Calculated properties

* hydroxylated α-cristobalite SiO2(101) (single silanols, 4.9 OH/nm²), O atom (in CH3AlClO3; bonded to 2 O) of the adsorbed product of the step O-AlMeCl* + O3 → O-AlCl(CH2-OOOH)* (earlier: AlMe2Cl monomer binds at O-H and loses Me as CH4), surface coverage 0.61 nm⁻²: r2SCAN ΔSCF on r2SCAN+rVV10 geometries (remark: its lab check passed, but had no case like this; the product may have lower forms) initial-state contribution to the O 1s core-level shift relative to the substrate peak 3.44 eV